We ran PET-OMat-S (machine-learned potential) on Al1 Pd2 Sr1 Zn1(1 0 0) surface (I-4m2) (4.2-Å-thick slab) and found that its surface energy is 0.8 J/m^2.
When iron at the gallium position in beta-GaSe (P6_3/mmc) (1 out of 16) is calculated with rVV10 (remark: doubtful), the substitution energy E_sub is 1.9 eV.
When a neutral carbon-on-aluminum antisite in Al1 C2 W1 (P3m1) (36-atom host supercell, chemical potentials taken from the elemental phases) is calculated with DFT (PBEsol), the defect formation energy is 3.1 eV.
When Fe1 Mn5 (P1) is calculated with vdW-DF-cx, the calculated band gap is 0.0 eV.
When Au4 Nb1(1 0 1) surface (I4/mmm) (11.4-Å-thick slab) is calculated with DFT (PBEsol), the surface energy is 1.6 J/m^2.
We ran DFT (PBEsol) on Al6 Ca1 Pd1 (P4/mmm) and found that its density of states N(E) averaged over approximately EF ± 0.4 eV is 0.286 states/eV per atom.
When vanadium at the hafnium position in Cr1 Hf2 N6 Zr3 (P-3m1) (1 out of 6) is calculated with hybrid DFT (HSE06) (remark: doubtful), the substitution energy E_sub is 0.3 eV.
When tantalum at the scandium position (8-fold site) in Ag1 Ga2 Sc4 Zn1 (R-3m) (1 out of 16) is calculated with HISS, the density of states N(E) averaged over approximately EF ± 0.4 eV is 0.425 states/eV per atom.
When cerium at the scandium position in thortveitite-type Sc2Ge2O7 (C2/m) (1 out of 6) is calculated with DFT (PBEsol), the net spin magnetisation per cell is 1 μB and the maximum local spin moment is 0.898 μB.
We ran DFT (r2SCAN) on tin at the arsenic position in As1 H6 N1 O4 (I-42d) (1 out of 4) and found that its a is 7.777 Å, its unit-cell edge length c is 7.911 Å, its mean distance between the dopant and its 4 nearest neighbours is 1.950 Å and its per-atom volume change ΔV/V0 is 6.703 %.
We ran DFT (PBEsol) on a neutral Sn vacancy in LaAg4Sn (F-43m) (24-atom cell) and found that its density of states N(E) averaged over approximately EF ± 0.4 eV is 0.249 states/eV per atom.
We ran PET-OMat-S (machine-learned potential) on gold at the silver position (10-fold site) in Ag3 Te2 (P2) (1 out of 18) and found that its substitution energy E_sub is 0.1 eV.